Task: estimate the DFT-r2SCAN result for Pd8AgTe2 in C2/m.
Answer: states at the Fermi level per eV per atom of its element (Pd 4d) 0.38, states at the Fermi level per eV per atom of its element (Ag 4d) 0.11, states at the Fermi level per eV per atom of its element (Te 5s) 0.049 and states at the Fermi level per eV per atom of its element (Te 5p) 0.53

Task: estimate the DFT-r2SCAN result for PdPt4Cu4 in I4/mmm, #139.
Answer: colour CIELAB (L*) 84, colour CIELAB (a*) 3, colour CIELAB (b*) 6 and colour CIELAB (C*) 7

Task: estimate the r²SCAN+rVV10 result for ordered CsI0.375Br0.625 in R-3m, #166.
Answer: distance to the next valence band 0.00 eV

Task: estimate the r²SCAN+rVV10 result for TlIn2AcBr6 in R3.
Answer: field gradient Vzz (Tl) 4.30 ×10²¹ V/m², field gradient's asymmetry (Tl) 0.00, field gradient Vzz (Ac) 16.2 ×10²¹ V/m² and field gradient's asymmetry (Ac) 0.00

Q: What does r²SCAN+rVV10 give for CaBi2Te4 in R-3m, #166?
A: The electron density of states mass is 0.26 m_e, the effective density of conduction states at 300 K is 3.3e+18 per cm³, the distance to the next conduction band is 0.27 eV, the hole mass is 0.58 m_e, the hole density of states mass is 0.60 m_e and the effective density of valence states at 300 K is 1.2e+19 per cm³.

Q: What does DFT-r2SCAN give for HfPd2Cu in Pmmn, #59?
A: The reflectance (450 nm) is 48 %, the reflectance (550 nm) is 50 %, the reflectance (633 nm) is 49 % and the reflectance (650 nm) is 48 %.

Q: What does DFT-r2SCAN give for Gd2O2Se in P-3m1, #164?
A: The largest spin moment within a sphere is 6.86 μB.

Q: What does DFT-r2SCAN give for Mg2InAl in Pmmm?
A: The reflectance (450 nm) is 86 %, the reflectance (550 nm) is 82 %, the reflectance (633 nm) is 81 % and the reflectance (650 nm) is 81 %.